VTcO4 in I41md was studied in r²SCAN+U, where its crystallographic density D_x equals 5.62 g cm⁻³, its E_hull (compound itself excluded from the hull) equals -11 meV per atom and its DOS(E_F) equals 0.05 per eV per atom.
TaVNi2B6 in Amm2 was studied in DFT-r2SCAN, where its crystallographic density D_x equals 8.25 g cm⁻³, its energy of cohesion equals 6.44 eV per atom and its DOS(E_F) equals 0.43 per eV per atom.